Task: estimate the PET-MAD-S 1.6 (machine-learned potential) result for BeCd4Zn3Te8 (space group Pm) (+2% biaxial strain in the (100) plane, other dimensions held).
Answer: E_strain 7.192 meV per atom and mean in-plane normal stress in the tension-positive convention 1.794 GPa

Task: estimate the LDA result for rhombohedral ordered Ge0.25Si0.75 (space group R3m) (under biaxial strain of -0.75% in the (0001) plane).
Answer: E_strain 1.564 meV per atom and mean in-plane normal stress in the tension-positive convention -1.684 GPa

Q: What does r2SCAN give for monoclinic MgZrO3 (space group Cm) (under biaxial strain of -3.6% in the (001) plane) (remark: doubtful)?
A: The E_strain is 29.97 meV per atom.

Task: estimate the r2SCAN result for rhombohedral NaAuC2N2 (space group R-3) (under biaxial strain of -1% in the (0001) plane).
Answer: E_strain 0.577 meV per atom and mean in-plane normal stress in the tension-positive convention -0.369 GPa